The (11-20) surface of MgPb3S4 (R-3m, no. 166) (10.1 Å film) was studied in r²SCAN, where its CBM depth below vacuum equals 3.85 eV.
The (11-20) surface of SrAuP (P-6m2, no. 187) (4.3 Å film) was studied in vdW-DF2, where its CBM depth below vacuum equals 2.48 eV.
Within LDA+U, a neutral F vacancy (next to 2 Ni) in a sheet of NiBi2F8 (33-atom cell) (remark: doubtful) is found to have a CBM depth below vacuum of 5.03 eV.
A slab cut parallel to the (001) plane of Ir2O2F3 (about 11 Å thick (on the ordered crystal's own axes), with Br for the outermost F) was studied in HSE06 (remark: doubtful), where its CBM depth below vacuum equals 6.10 eV.